DFT results

| Formula | Symmetry | System | Theory | Calculated maximum bandgap in the neighbourhood of the Fermi energy [eV] | Calculated energy of the lowest unoccupied state relative to the highest occupied state [eV] |
|---|---|---|---|---|---|
| ZnGeO3 ilmenite | - | Cr_Ge defect, 12.5% Cr doping | PBEsol+U | 1.570 | 0.000 |
| PbSiC2 | P-4m2 | neutral Pb interstitial, 32-atom cell | r2SCAN | 0.523 | 0.000 |